Within r2SCAN+U and HSE06, Mg$_3$Fe$_4$V$_6$O$_{24}$ (P-1) (remark: has imaginary modes) is found to have an electronic permittivity of 4.16, a refractive index of 2.04, a birefringence of 0.075, a reflectance below the gap of 0.117, an electronic polarisability of 56.5 Å³ per formula unit and a highest polar longitudinal frequency of 1038 cm-1.
CsGdS$_2$ (R-3m) (600 K) was studied in r2SCAN+rVV10, where its lattice thermal conductivity (a) equals 1.9 W/(m K), its lattice thermal conductivity (b) equals 1.9 W/(m K) and its lattice thermal conductivity (c) equals 1.3 W/(m K).
Holes in NaZn4As3 (R-3m) was studied in r2SCAN+SOC (remark: The undoped crystal's own electrons and holes change the coefficient by 10 μV/K or more up to 10¹⁹ per cm³ at 600 K and up to 10²⁰ at 900 K, and the second set's often at heavier doping and lower temperature too. Those values, of which some even have their sign reversed, hang on the gap, and on giving electrons and holes the same relaxation time. r2SCAN usually makes a gap too narrow. HSE06 gives these bands a gap of 0.66 eV), where its Seebeck coefficient at 900 K (doping 1e+18 per cm³) equals -170 μV/K, its Seebeck coefficient at 900 K (doping 1e+19 per cm³) equals -81 μV/K, its Seebeck coefficient at 900 K (doping 1e+20 per cm³) equals 188 μV/K and its Seebeck coefficient at 900 K (doping 1e+21 per cm³) equals 87 μV/K.
Conduction electrons in SrLaMgNbO$_6$ (I-4) was studied in r2SCAN+SOC, where its highest power factor over relaxation time (300 K) equals 20 ×10¹⁰ W/(m K² s), its highest power factor over relaxation time (600 K) equals 37 ×10¹⁰ W/(m K² s) and its highest power factor over relaxation time (900 K) equals 42 ×10¹⁰ W/(m K² s).
Sr3Fe2RuO9 (P-3m1) was studied in r2SCAN+U, where its formation energy equals -2.25 eV/atom.
Within HSE06+SOC, conduction electrons in La$_2$Hf$_2$O$_7$ (Cmc2$_1$) is found to have a Seebeck coefficient at 300 K (doping 1e+18 per cm³) of -554 μV/K, a Seebeck coefficient at 300 K (doping 1e+19 per cm³) of -356 μV/K, a Seebeck coefficient at 300 K (doping 1e+20 per cm³) of -167 μV/K and a Seebeck coefficient at 300 K (doping 1e+21 per cm³) of -26 μV/K.
Within r²SCAN, Zr$_2$Ru$_3$Sb$_2$ (R3m) is found to have a strongest infrared line of 202 cm-1, a strongest infrared line's intensity of 2243 km/mol, a total infrared intensity of 5850 km/mol and a highest polar longitudinal frequency of 271 cm-1.
Within r2SCAN+rVV10 and r2SCAN, Sr$_3$P$_2$S$_8$ (R-3c) is found to have an electron Frohlich coupling of 3.38, an electron polaron binding of 83 meV, an electron polaron mass of 2.4 m_e and a mean longitudinal polar phonon of 24 meV.
Within HSE06+SOC, conduction electrons in cubic SrHfO$_3$ (Pm-3m) is found to have a Seebeck coefficient at 600 K (doping 1e+18 per cm³) of -578 μV/K, a Seebeck coefficient at 600 K (doping 1e+19 per cm³) of -382 μV/K, a Seebeck coefficient at 600 K (doping 1e+20 per cm³) of -198 μV/K and a Seebeck coefficient at 600 K (doping 1e+21 per cm³) of -76 μV/K.
hexagonal LiZnSb (P63mc) was studied in r²SCAN, where its mean on site force constant (Li) equals 18 N/m, its mean on site force constant (Zn) equals 80 N/m and its mean on site force constant (Sb) equals 112 N/m.
Within r2SCAN+U, Mn2K2RbF7 (I4/mmm) is found to have a net magnetic moment of 0.00 μB/atom.
GdCuO$_2$ (P6$_3$/mmc) (300 K) was studied in r²SCAN, where its median free path (heat carriers) equals 140 nm, its median speed (heat carriers) equals 2.8 km/s and its median lifetime (heat carriers) equals 44 ps.